Simulation summary

According to r²SCAN+rVV10, a single Bi adatom on clean TaC(100) has a nearest-neighbour distance to C at the saddle point for the most facile hop of 2.77 Å, a zTS − z_top(clean) for the lowest-barrier hop of 2.27 Å, a Bader charge at the saddle point of the lowest-barrier hop of -0.08 e and a magnitude of the adatom's Hirshfeld magnetic moment (spin only) at the easiest hop's transition state of 0.31 μB.